Calculated properties

Q: What does one-shot HSE06 on r2SCAN+rVV10 orbitals and geometries give for a Pca2_1 ZrO2 (011) slab in vacuum (4 cation layers) (polar axis c, with 3 H2O taken up on each face and 1 × (H⁺ taken off on the positive face and H⁺ added on the negative face) per 38 Å² cell) (remark: not checked against measurements)?
A: The E_surf (mean of both faces, relative to the crystal and free H2O at 0 K) is -0.09 J m⁻² and the total energy referenced to the bulk monoclinic (P21/c) crystal and isolated H2O molecules at T = 0 K is 10.4 meV per cation.